Crystal  Space group  Functional  Remark  Enthalpy of mixing ΔH_mix from the I41/amd end members SrCu2O2 and BaCu2O2 [meV/atom]
BaSrCu4O4  I-4m2  rSCAN  doubtful: it includes the strain energy of another functional's geometry  10.74